Calculated properties

Within rSCAN, neutral Vac_Zr (site 5 of 5) in ScZr [P3m1] (40 atoms per supercell) is found to have an average DOS within approximately ±0.4 eV of the Fermi level of 1.335 states/eV per atom.

The (010) surface of Rh2SiGe [Pmc21] (12.9 Å film) was studied in PBE, where its average DOS within approximately ±0.2 eV of the Fermi level equals 0.340 states/eV per atom.

Within PBE, BeTiB [P-6m2] is found to have an enthalpy of formation of -0.55 eV atom⁻¹.

Ca4OF6 [P42/nmc] was studied in LDA (remark: doubtful), where its harmonic average of the effective mass of holes over crystal directions equals 8.179 m₀.

Ga_Al in wurtzite AlP [P63mc] (on 1 of 18 sublattice sites) was studied in HSE06@PBE, where its theoretical maximum bandgap in the neighbourhood of the Fermi energy equals 2.736 eV and its theoretical gap between the highest occupied and lowest unoccupied levels equals 2.736 eV. In experiments on undoped AlP (phase not stated), the band gap is 2.45 eV (approximate).

Within LAK, the (001) surface of rutile-type ZrO2 [P42/mnm] (8.1 Å film) (remark: doubtful: it includes the strain energy of another functional's geometry) is found to have a specific surface energy of 2.06 J/m². Experimentally, ZrO2 (monoclinic, P21/c) has a mean surface energy of 1.9 J/m² (surface enthalpy, derived from experimental data).

Within PBEsol, F_H (next to 2 Ga, 2 H and 1 Zr) in ZrGaH3 [C2/c] (on 1 of 18 sublattice sites) is found to have a substitution energy of -2.76 eV.

Within PBEsol, Sb_Mo in Mo2CrN3 [P-6m2] (x_Sb = 12.5%) is found to have a unit-cell parameter a of 2.825 angstrom, a c lattice constant of 8.340 angstrom, an average distance from the dopant site to its 6 nearest neighbors of 2.337 angstrom and a relative change in mean atomic volume of 3.637 %.

Sr2ZrNbO6 [P4/m] was studied in PBEsol, where its atomic volume equals 13.3 Å3/atom.

The (11-20) surface of In2ScAlAs4 [P3m1] (10.6 Å film) was studied in LDA, where its ionization potential equals 5.10 eV.

NiCu2 [Immm] was studied in r2SCAN+rVV10 (remark: doubtful), where its average DOS within approximately ±0.4 eV of the Fermi level equals 0.741 states/eV per atom.

Within EAM (force field), the (110) surface plane of B33 ZrNi (slab thickness = 12.5 Å) is found to have a specific surface energy of 2.37 J/m².